{"compound": "H interstitial in amorphous In-Ga-O (In:Ga = 1:1)", "system": "structure 8, 180 atoms per cell", "method": "r2SCAN", "remark": "a learned potential made the glass; not checked against measurements; the RPA puts such levels lower in energy", "(+1/-1) transition level below the conduction band minimum (most stable site for each charge state, hydride only for charge -1) [eV]": -1.21, "defect level +1/-1 below EC (positive = below the CBM), with each charge state at its minimum-energy site [eV]": -1.12}
{"compound": "Ni3Sn intermetallic", "space_group": "Pmmn", "system": "axes labelled so that a is shorter than b", "method": "RPBE", "remark": "not checked against measurements", "G/A (ballistic) across (001) [×10¹⁵ S/m²]": 0.723, "G/A (ballistic) across (100) [×10¹⁵ S/m²]": 0.743, "G/A (ballistic) across (010) [×10¹⁵ S/m²]": 0.649, "G/A (ballistic) across (110) [×10¹⁵ S/m²]": 0.731, "G/A (ballistic) across (101) [×10¹⁵ S/m²]": 0.780, "G/A (ballistic) across (011) [×10¹⁵ S/m²]": 0.669}
{"compound": "wurtzite GaN alloyed with Mg and W at 6.25% and 2.08% of the cation sites, respectively", "system": "σ = 0, monodomain, single SQS configuration, Ga44Mg3WN48", "method": "r2SCAN+rVV10", "remark": "this method missed its lab check", "piezoelectric charge coefficient (d33) [pm/V]": 3.2, "piezoelectric charge coefficient (d31) [pm/V]": -1.6, "piezoelectric charge coefficient (d15) [pm/V]": -3.2, "d33,f of a substrate-clamped film along the c axis [pm/V]": 2.38}
{"compound": "Cu", "space_group": "Fm-3m", "system": "Ag_Cu + O_i defect complex, 108-site cell, d_pair = 3.01 Å, 3 host neighbors in common, CN(O–Cu) = 6", "method": "r2SCAN", "V_rel(pair) − ΣV_rel(isolated defects) [Å³]": -0.7, "largest displacement among the host lattice atoms [Å]": 0.24, "q_Bader(Ag) [e]": -0.14, "shortest silver-copper distance [Å]": 2.59, "displacement of Ag from the ideal lattice site [Å]": 0.01, "q_Bader(O) [e]": -1.14}
{"compound": "surface reaction cyclo[C(CH2CH3)(SiI3)CHCHCHCH]* → cyclo[C(CH2CH3)(SiI2)CHCHCHCH]* + I* on a δ-Ni2Si(100) surface terminated by Ni (axes chosen so that b < a < c)", "method": "harmonic transition-state theory on rev-vdW-DF2", "remark": "this method missed its lab check on barriers", "200 °C forward rate constant, log10(k/s⁻¹)": 8.9, "300 °C forward rate constant, log10(k/s⁻¹)": 9.5, "400 °C forward rate constant, log10(k/s⁻¹)": 9.9, "log10 of the reverse rate coefficient in s⁻¹ per surface site at 300 °C, for unit coverages of the reacting species": -13.7, "reactive sticking coefficient at 300 °C (log10)": 0.0}
{"compound": "Si2ON2", "space_group": "Cmc21", "system": "Co dopant on a Si site", "method": "HSE06", "minimum Co–O interatomic distance in charge state +1 [Å]": 1.74, "off-center distance of the Co dopant, charge state +1 [Å]": 0.17, "minimum Co–O interatomic distance in charge state 0 [Å]": 1.77, "off-center distance of the Co dopant, charge state 0 [Å]": 0.04, "minimum Co–O interatomic distance in charge state -1 [Å]": 1.79, "off-center distance of the Co dopant, charge state -1 [Å]": 0.10}
{"compound": "an isolated pair of neutral Se and Sr atoms", "system": "lowest electronic state found, head-on collision, by centre-of-mass energy", "method": "scalar-relativistic ωB97M-V", "remark": "not checked against measurements", "distance of closest approach r0 at E = 1 eV [Å]": 2.000, "distance of closest approach r0 at E = 3 eV [Å]": 1.910, "distance of closest approach r0 at E = 10 eV [Å]": 1.717, "distance of closest approach r0 at E = 30 eV [Å]": 1.448, "distance of closest approach r0 at E = 100 eV [Å]": 1.135, "distance of closest approach r0 at E = 300 eV [Å]": 0.861}
{"compound": "the aqueous cleavage of the Si-F bond of Si(OSiH3)(OH)2-F (a cluster model of fluorinated SiO2) by water (helped by HF)", "system": "3 further explicit waters, etchant at 1 mol/L, associative path", "method": "ωB97M-V/C-PCM//B3LYP-D4", "remark": "this method missed its lab check", "G_rel of the reactant complex (RC) at 25 °C, with the infinitely separated reactants set to zero [kJ/mol]": 23.5, "ΔG_TS1 referenced to the separate reactants (Si–O bond making and H transfer, T = 25 °C) [kJ/mol]": 73.8, "free energy of the adduct intermediate relative to the isolated reactants at 25 °C [kJ/mol]": 60.6, "ΔG(separated reactants → TS2) for Si–F bond cleavage with transfer of hydrogen at 25 °C [kJ/mol]": 87.3, "ΔGPC relative to isolated reactants (T = 25 °C) [kJ/mol]": 50.5}